Calculated properties

Rb<sub>2</sub>TeBr<sub>2</sub>Cl<sub>2</sub>I<sub>2</sub> (C2/m, no. 12), -1.5% uniaxial strain along [010]; GLLB-SC; hole mass (harmonic mean over directions) 1.426 m_e
C<sub>2</sub>H<sub>4</sub>N<sub>2</sub>Se<sub>2</sub> (P2<sub>1</sub>/c, no. 14); r2SCAN+D3(BJ) (remark: doubtful); hole mass (harmonic mean over directions) 1.279 m_e
C<sub>30</sub>H<sub>36</sub>Br<sub>2</sub>N<sub>2</sub>O<sub>4</sub> (P-1, no. 2); rVV10 (remark: doubtful: the cell isn't fully relaxed); hole mass (harmonic mean over directions) 3.456 m_e
Au<sub>2</sub>AsPO<sub>8</sub> (P-4, no. 81); DFT-r2SCAN; hole mass (harmonic mean over directions) 2.765 m_e
As4Te3S3 (Cm), +2.4% biaxial strain in the (001) plane; r2SCAN+D3(BJ); hole mass (harmonic mean over directions) 0.778 m_e; energy relative to the unstrained cell 5.716 meV/atom; mean in-plane stress, positive in tension 1.472 GPa
alpha-V2O5 (Pmmn); DFT-r2SCAN; hole mass (harmonic mean over directions) 2.529 m_e
AuIF6 (Fm-3m); DFT-r2SCAN; hole mass (harmonic mean over directions) 0.496 m_e
Zn<sub>2</sub>PN<sub>3</sub> (Cmce, no. 64); DFT-PBEsol; hole mass (harmonic mean over directions) 1.152 m_e; median energy of the optical transitions 6.865 eV
carborundum (SiC) (P3m1, no. 156), +2% uniaxial strain along [1-100], other dimensions held; DFT (LDA); hole mass (harmonic mean over directions) 0.567 m_e; energy relative to the unstrained cell 6.365 meV/atom; uniaxial stress, positive in tension 9.938 GPa; vs measured: unstrained SiC (phase not stated): hole mass = 1 m_e (mean value)
C5H13Cl3N2Cd (P21), on the lattice of C5H13Cl3N2Zn; LAK; hole mass (harmonic mean over directions) 2.862 m_e
H<sub>3</sub>Se<sub>2</sub> (P1, no. 1), at 2 GPa; TASK; hole mass (harmonic mean over directions) 1.133 m_e
HfPtS<sub>4</sub> (P1, no. 1), at 3 GPa; r2SCAN+D3(BJ); hole mass (harmonic mean over directions) 0.906 m_e
TiSn3O8 (Immm), -1% biaxial strain in the (001) plane; DFT-PBEsol; hole mass (harmonic mean over directions) 1.512 m_e; energy relative to the unstrained cell 4.315 meV/atom; mean in-plane stress, positive in tension -5.581 GPa
CuAlC4N4 (P-43m); DFT (LDA) (remark: doubtful); hole mass (harmonic mean over directions) 5.573 m_e
Rb<sub>4</sub>Te<sub>3</sub>Se (Pm, no. 6), -3% biaxial strain in the (001) plane; GLLB-SC; hole mass (harmonic mean over directions) 0.760 m_e
C<sub>8</sub>H<sub>12</sub>O<sub>4</sub> (P-1, no. 2), at 6 GPa; r2SCAN+D3(BJ)-ATM; hole mass (harmonic mean over directions) 1.966 m_e
RhTeCl (C2/m, no. 12), +1.2% shear strain between [001] and [010]; r2SCAN+rVV10; hole mass (harmonic mean over directions) 1.340 m_e
HAlTeO5 (C2/c); mBJ (remark: doubtful); hole mass (harmonic mean over directions) 4.891 m_e
CaInAlSe<sub>4</sub> (I-4, no. 82), -2% biaxial strain in the (100) plane; OFR2 (remark: doubtful); hole mass (harmonic mean over directions) 0.617 m_e
Hf<sub>2</sub>TiSiO<sub>8</sub> (P2/m, no. 10), at 9 GPa; DFT-r2SCAN; hole mass (harmonic mean over directions) 1.795 m_e
C<sub>12</sub>H<sub>8</sub>O<sub>4</sub>S<sub>4</sub> (C222<sub>1</sub>, no. 20), +2.4% biaxial strain in the (001) plane; r2SCAN+D3(BJ) (remark: doubtful); hole mass (harmonic mean over directions) 8.580 m_e
Ga<sub>3</sub>B<sub>3</sub>As<sub>4</sub>P<sub>2</sub> (P3m1, no. 156); DFT (LDA) (remark: doubtful: the gap is so narrow that the bands may be inverted); hole mass (harmonic mean over directions) 0.235 m_e
BaLuLiS2Te (Cmcm); DFT-PBEsol; hole mass (harmonic mean over directions) 0.412 m_e
elemental silicon (Si) (C2/m, no. 12), +2.4% biaxial strain in the (010) plane; DFT-r2SCAN; hole mass (harmonic mean over directions) 0.258 m_e; energy relative to the unstrained cell 14.88 meV/atom; mean in-plane stress, positive in tension 4.596 GPa; vs measured: unstrained Si (Fd-3m): hole mass = 0.5 m_e (density-of-states)
CaSnZn<sub>2</sub>O<sub>4</sub> (P2/m, no. 10); DFT-r2SCAN; hole mass (harmonic mean over directions) 0.501 m_e
C<sub>12</sub>H<sub>16</sub>NiO<sub>2</sub>S<sub>8</sub> (P-1, no. 2); DFT-r2SCAN (remark: doubtful); hole mass (harmonic mean over directions) 1.643 m_e
post-perovskite magnesium metasilicate; EV93 (remark: doubtful); hole mass (harmonic mean over directions) 1.149 m_e
Ca<sub>2</sub>ZrPdO<sub>6</sub> (Fm-3m, no. 225); TASK; hole mass (harmonic mean over directions) 1.894 m_e
Cs3RbI4 (Im-3m); DFT (LDA); hole mass (harmonic mean over directions) 0.875 m_e
Ag2ZnCl4 (Aem2); GFN1-xTB (tight binding) (remark: doubtful); hole mass (harmonic mean over directions) 5.456 m_e
AgCd2GaS4 (Pmn21), -3% biaxial strain in the (001) plane; TASK; hole mass (harmonic mean over directions) 0.683 m_e
potassium acid fluoride (KHF<sub>2</sub>) (P6<sub>3</sub>/mmc, no. 194), on the lattice of TlHF2; DFT-PBEsol (remark: doubtful); hole mass (harmonic mean over directions) 6.112 m_e